Calculated properties

PBE0-D3(BJ)/SMD//B3LYP-D4 with 12 explicit outer waters run on formation of [SnF3(H2O)3]⁺ from [SnF2(H2O)4]²⁺ and F⁻ in water with loss of H2O (remark: the same calculation in ωB97M-V/SMD missed its lab check; the method's mean absolute error on like measurements is 2.2 log units) finished: log10 of the stability constant at 25 °C = 3.8
DFT (r2SCAN) run on non-crystalline In–Ga–Zn oxide with [In]:[Ga]:[Zn] = 3:1:1, O atom (neighbours Ga at 1.86 Å (which has 4 O), In at 2.14 Å (6 O), In at 2.19 Å (6 O), In at 2.39 Å (4 O); 3.27 Å from the defect) at an O vacancy holding one H (charge -1; as H on metal; the missing O was bonded to 2 In and 2 Zn; nearest metals Zn at 2.0 Å, In at 2.3 Å, In at 2.4 Å, Ga at 2.5 Å and Zn at 2.6 Å) (remark: not checked against measurements; a learned potential made the glass; it may ionize in a larger cell; metals trap two of the electrons, and in HSE06 such forms are almost never as stable as charge +1; without the cell's charged background, about 0.2 eV higher per unit of positive charge; with the core hole its sign may differ) finished: initial-state O 1s core-level shift (CLS) from the mean O binding energy in the defect-free film = 0.34 eV, defect-induced initial-state shift in the O 1s binding energy of the same atom = -0.34 eV
PBE0-D3(BJ)//ωB97X-D3(BJ) run on the gas-phase dissociative electron attachment e⁻ + InCl3(NCMe) → InCl2(NCMe)⁻ (as loosely held pieces) + Cl, NCMe: acetonitrile (remark: not checked against measurements) finished: thermodynamic threshold (T = 0 K) = 0.74 eV
r2SCAN+rVV10 run on clean Mo(110) surface, full inhibitor layer of 1,3-diisopropylimidazol-2-ylidene (bound by IiPr → C9H15N2* + ½ H2), A = 1.54 nm², θ = 2.0 molecules nm⁻² finished: ⟨d(C–Mo)⟩ for bonds to the surface = 2.40 angstrom, ⟨d(N–Mo)⟩ for bonds to the surface = 2.11 angstrom, mean charge of a molecule's largest adsorbed fragment from Bader analysis = -1.79 e, change in the cell's dipole moment from the uninhibited surface (positive if its positive end points outward) = 1.76 e Å
r2SCAN on r2SCAN+rVV10 geometries run on bare β-Ga2O3(010), O atom (in ClMoO2; bonded to Mo) of the adsorbed product of the step MoO2Cl2 → MoO2Cl* + Cl*, coverage 0.73 per nm² (remark: the surface is metastable, as it has a lower form; the product may have lower forms; less sure, as electrons probably drifted into a level that the hole pulls down) finished: q_Bader(O) with the core hole (hole charge included) = -0.48 e, adsorbate's uptake of Bader electrons in response to core ionisation (overstates the charge transfer) = 0.49
r2SCAN with HSE06 band edges run on α-gallium(III) nitride, rhenium-for-gallium substitution finished: zero-phonon line energy E_ZPL for capture of a hole by the defect with charge +1 = 2.11 eV, Franck–Condon shift for hole capture at charge +1 = 0.53 eV, mean energy of the phonons coupled to hole capture by a centre of charge +1 = 74 meV, lower limit of the Huang-Rhys parameter for hole capture at q = +1 = 7.1, classical barrier height E_b for nonradiative h⁺ capture at q = +1 = 1.19 eV, emission FWHM at 300 K for hole capture in charge state +1 = 0.49 eV
r2SCAN+rVV10 on r2SCAN geometries run on added Tl atom in a-SiCN:H (H content 39 at.%), charge state 0, ground-state site in each structural model, averaged over models (remark: not checked against measurements; the glass is a bond-switching model) finished: solution energy referenced to bulk Tl = 1.33 eV, E_sol (ref. free Tl atom) = -1.02 eV
transition-state theory on PBE0-D3(BJ) run on gas-phase reaction In(NEt2)3 + H2O → In(NEt2)2(OH) + HNEt2 (remark: not checked against measurements; the saddle lies below the separated products; the reactants first form a complex; the barrier from the reactants' complex may be much higher; at the collision or kT/h limit) finished: log10(k_obs/s⁻¹) under pseudo-first-order conditions, 100 Pa co-reactant, 200 °C = 7.0